Computed values

Q: What does PBEsol give for the Al adatom on fcc Al(110) (ideal cut) (remark: not checked against measurements; this ideal face wouldn't be stable in equilibrium)?
A: The energy of formation relative to the bulk is 0.07 eV.

Q: What does r²SCAN give for an interstitial O2 molecule in amorphous In-Ga oxide (In:Ga = 1:2) (at a site beside a void where it rests at charge 0 as a triplet O2 molecule, with O bonded to no metal, and O bonded to no metal, Fermi level at the conduction band minimum, against O2 gas) (remark: a learned potential made the glass; not checked against measurements, and a related check on crystals missed; without dispersion; one site in one model; includes a lasting rearrangement of the glass)?
A: The formation energy at charge -1 is 0.43 eV and the formation energy at charge -2 is 0.13 eV.

Task: estimate the optB88-vdW//rev-vdW-DF2 result for Mo(CO)2 adsorbed on Mo(110) (remark: the same calculation in rev-vdW-DF2 missed its lab check).
Answer: E_f (vs. Mo(s), CH₄(g), H₂O(g), H₂(g)) 1.87 eV

Q: What does rev-vdW-DF2 give for CH₂NC on the Sc/Si-terminated ScSi(010) surface (c < a < b setting) (remark: this method missed its lab check)?
A: The formation energy referenced to gas-phase CH₄, NH₃ and H₂ is 2.89 eV.

Q: What does r²SCAN+rVV10//rev-vdW-DF2 give for SiClOCH(CH₂N(CH₃)₂)(CH₃)/Si-terminated NiSi₂(111) (remark: the same calculation in rev-vdW-DF2 missed its lab check)?
A: The formation energy (against CH4(g), NH3(g), H2O(g), SiH4(g), HCl(g) and H2(g)) is 2.38 eV.

Q: What does optB88-vdW//rev-vdW-DF2 give for Ru(cyclo[CCHCHCHCH])Cp adsorbed on Ru/Si-terminated CsCl-type RuSi(110) (remark: the same calculation in rev-vdW-DF2 missed its lab check)?
A: The energy of formation from Ru(s), CH₄(g) and H₂(g) is 10.62 eV.

Task: estimate the HSE06 result for an interstitial N2 molecule in amorphous In-Ga-Zn oxide (In:Ga:Zn = 2:3:1) (at a site beside a void where it rests at charge 0 as an N2 molecule, with N bonded to no metal, and N bonded to no metal, Fermi level at the conduction band minimum, against N2 gas) (remark: a learned potential made the glass; not checked against measurements; without dispersion; one site in one model).
Answer: formation energy at charge 0 1.50 eV

Task: estimate the RPBE//rev-vdW-DF2 result for acac adsorbed on Ru(10-15) (acac: acetylacetonate) (remark: the same calculation in rev-vdW-DF2 missed its lab check).
Answer: formation energy referenced to gas-phase CH₄, H₂O and H₂ 5.17 eV

Task: estimate the r²SCAN result for interstitial O in amorphous In-Ga-Zn oxide (In:Ga:Zn = 1:3:6) (at a site where it rests at charge 0 as a peroxide ion, with O bonded to Ga at 1.93 Å, Ga at 1.95 Å, and O bonded to Zn at 1.97 Å, Zn at 2.05 Å, Fermi level at the conduction band minimum, against ½O2) (remark: a learned potential made the glass; not checked against measurements, and a related check on crystals missed; one site in one model).
Answer: formation energy at charge 0 0.78 eV and formation energy at charge -2 -1.22 eV

Q: What does optB88-vdW//rev-vdW-DF2 give for the SiN/Ir(211) adsorption system (remark: the same calculation in rev-vdW-DF2 missed its lab check)?
A: The formation energy referenced to gas-phase NH₃, SiH₄ and H₂ is -1.52 eV.

Q: What does r²SCAN give for Cl_i in a-In₂O₃ (relative to ½Cl₂ with EF at the conduction band minimum, for a site whose q = -1 configuration is chloride, Cl bridging two In atoms at 2.46 and 2.83 Å) (remark: a learned potential made the glass; not checked against measurements; one site in one model; includes a lasting rearrangement of the glass)?
A: The formation energy at charge -1 is -1.29 eV.

Q: What does HSE06 (relaxed in HSE06) give for substitutional Cl at the O site in amorphous InGaZnO₄ quenched at 270 K/ps (O site, pre-defect bonds 1.90/2.04 Å to Ga and 2.12/2.30 Å to In, EF = EC, vs. ½Cl₂ and ½O₂) (remark: a learned potential made the glass; not checked against measurements; one site in one model)?
A: The formation energy at charge -1 is 3.77 eV.

Task: estimate the HSE06 (relaxed in HSE06) result for interstitial fluorine in amorphous gallium zinc oxide (Ga:Zn = 1:1) (site where it relaxes to a fluoride ion in the -1 charge state, d(F–Zn) = 1.97, 2.08, 2.25 Å, EF = EC, μ_F = ½E(F₂)) (remark: a learned potential made the glass; not checked against measurements; one site in one model).
Answer: formation energy at charge -1 -3.21 eV

Q: What does HISS give for F interstitial in 4:1:1 (In:Ga:Zn) amorphous In-Ga-Zn oxide (site-averaged, EF at the CBM, relative to ½F₂) (remark: a learned potential made the glass; not checked against measurements)?
A: The formation energy at charge -1 is -3.61 eV.

Q: What does RPBE//rev-vdW-DF2 give for cyclo[CH(SiH2)CHCHCHCH] adsorbed on Si-terminated C49-TiSi2(021) (axes a < c < b) (remark: the same calculation in rev-vdW-DF2 missed its lab check)?
A: The formation energy referenced to gas-phase SiH₄, CH₄ and H₂ is 6.76 eV.

Task: estimate the r²SCAN+rVV10//rev-vdW-DF2 result for CHCHCCH adsorbed on CoSi₂(110) exposing both Co and Si atoms (remark: the same calculation in rev-vdW-DF2 missed its lab check).
Answer: ΔEf [CH₄(g)/H₂(g) reference] 4.64 eV

Task: estimate the optB88-vdW//rev-vdW-DF2 result for SiCl₂SiCl₃ adspecies on the Si termination of TaSi₂(101̄2) (remark: the same calculation in rev-vdW-DF2 missed its lab check).
Answer: formation energy referenced to gas-phase HCl, SiH₄ and H₂ -5.35 eV

Task: estimate the rev-vdW-DF2 result for Rh(cyclo[CH2CHCHCHCHCH])(EtCp) adsorbed on Rh(211) (remark: this method missed its lab check; a bond is so stretched that an adsorbate may be little more than its pieces; some starts fell apart, so it may be short-lived).
Answer: energy of formation from Rh(s), CH₄(g) and H₂(g) 8.96 eV

Task: estimate the optB88-vdW//rev-vdW-DF2 result for Si₂ adsorbed on Al₃Sc(111) exposing both Al and Sc atoms (remark: the same calculation in rev-vdW-DF2 missed its lab check).
Answer: ΔEf [SiH₄(g)/H₂(g) reference] 0.00 eV

Q: What does optB88-vdW//rev-vdW-DF2 give for CH₃O/HfSi(210) (Si termination, lattice parameters b < c < a) (remark: the same calculation in rev-vdW-DF2 missed its lab check)?
A: The formation energy referenced to gas-phase CH₄, H₂O and H₂ is -0.50 eV.

Task: estimate the RPBE//rev-vdW-DF2 result for Al(N(CH3)2)2Cp adsorbed on Al-terminated RuAl(100) (remark: the same calculation in rev-vdW-DF2 missed its lab check).
Answer: energy of formation from gaseous Al(N(CH₃)₂)2Cp -1.06 eV and E_f (vs. Al(s), CH₄(g), NH₃(g), H₂(g)) 9.91 eV

Task: estimate the rev-vdW-DF2 result for monatomic hydrogen adsorbed on the Si-terminated (112) facet of tetragonal-phase MoSi₂ after adsorption of 9.7 fluorine atoms per square nanometer (A = 1.24 nm²) (remark: this method missed its lab check on clean surfaces; the surface itself rearranges; may include a further rebuilding of the surface).
Answer: E_f [reference species: H₂(g)] -0.21 eV and shift in adsorption energy vs. the clean surface (positive if weaker) 0.31 eV

Q: What does optB88-vdW//rev-vdW-DF2 give for Al(dmap) adsorbed on Al-terminated θ-CuAl2(001) (dmap: 1-dimethylamino-2-propoxide) (remark: the same calculation in rev-vdW-DF2 missed its lab check)?
A: The ΔEf (vs. Al(s), CH₄(g), H₂O(g), NH₃(g), H₂(g)) is 2.12 eV.

Task: estimate the r²SCAN result for an O vacancy near the interface of m-ZrO₂(001) on a-SiO₂ (1.5 Å into the monoclinic ZrO2 from interface 1, at a site bonded to 3 Zr, Fermi level at the VBM of monoclinic ZrO2, against O2 molecules) (remark: one site in one model; not checked against measurements).
Answer: formation energy of the defect with charge q = +1 3.51 eV, formation energy of the defect with charge q = 0 6.81 eV, formation energy of the defect with charge q = -1 10.98 eV and formation energy of the defect with charge q = -2 15.66 eV

Q: What does HISS give for near-interfacial V_O in model 2 of an amorphous SiO₂/InGaZnO₄ bilayer, both layers amorphous (2.3 Å deep in a-InGaZnO₄ from interface 1, bonded to 1 Ga, 1 In and 1 Zn, for EF at the valence band edge of a-InGaZnO₄ and O₂ molecules as the reservoir) (remark: one site in one model; not checked against measurements)?
A: The formation energy of the defect with charge q = +1 is 2.02 eV.

Q: What does HISS give for oxygen vacancy near the a-Al₂O₃/a-In₃GaZn₂O₈ interface (depth 6.7 Å from interface 2 into amorphous In₃GaZn₂O₈, site bonded to 4 In, EF at VBM(a-In₃GaZn₂O₈), relative to gas-phase O₂ molecules) (remark: one site in one model; not checked against measurements)?
A: The formation energy of the defect with charge q = 0 is 2.93 eV.

Q: What does HISS give for one added water molecule (whole or as two hydroxyls) in amorphous In-Zn oxide (In:Zn = 1:5) (at a site beside a void where it rests at charge 0 as two hydroxyls, with O bonded to Zn at 2.05 Å, Zn at 2.06 Å, Zn at 2.21 Å, and O bonded to Zn at 1.95 Å, Zn at 2.01 Å, Zn at 2.05 Å, Fermi level at the conduction band minimum, against water vapour) (remark: a learned potential made the glass; not checked against measurements, and a related check on crystals missed; without dispersion; one site in one model; includes a lasting rearrangement of the glass)?
A: The formation energy at charge 0 is -0.20 eV.

Q: What does r²SCAN give for one Cl atom replacing one O atom in amorphous In-Ga-Zn oxide (In:Ga:Zn atomic ratio 5:1:3) (O site, original bond lengths 1.88 Å (Ga) and 2.16, 2.18, 2.23 Å (In), Fermi energy at the CBM, relative to ½Cl₂ and ½O₂) (remark: a learned potential made the glass; not checked against measurements; one site in one model; in a larger cell the conduction band may take its electrons)?
A: The formation energy at charge -1 is 4.71 eV.

Task: estimate the RPBE//rev-vdW-DF2 result for CH2CHCH2 adsorbed on Co(0001) (remark: the same calculation in rev-vdW-DF2 missed its lab check).
Answer: ΔEf [CH₄(g)/H₂(g) reference] 3.33 eV

Task: estimate the optB88-vdW//rev-vdW-DF2 result for the cyclo[C(CHCH)CHCHCHCH] surface species on nickel (111) (remark: the same calculation in rev-vdW-DF2 missed its lab check).
Answer: ΔEf [CH₄(g)/H₂(g) reference] 6.49 eV

Task: estimate the HSE06 (relaxed in HSE06) result for one Cl atom replacing one O atom in amorphous In-Ga-Zn oxide (In:Ga:Zn atomic ratio 1:3:2) (O site, original bond lengths 1.82 Å (Ga) and 1.99, 2.00, 2.02 Å (Zn), Fermi energy at the CBM, relative to ½Cl₂ and ½O₂) (remark: a learned potential made the glass; not checked against measurements; one site in one model; includes a lasting rearrangement of the glass).
Answer: formation energy at charge -1 2.94 eV

Task: estimate the HSE06 (relaxed in HSE06) result for O-site N in amorphous In-Ga mixed oxide ([In]:[Ga] = 1:1) (O site originally coordinated by two Ga (1.84, 1.84 Å) and one In (2.18 Å), Fermi level at the CBM, referenced to ½N₂ and ½O₂) (remark: a learned potential made the glass; not checked against measurements, and a related check on crystals missed; one site in one model; includes a lasting rearrangement of the glass).
Answer: formation energy at charge +1 4.93 eV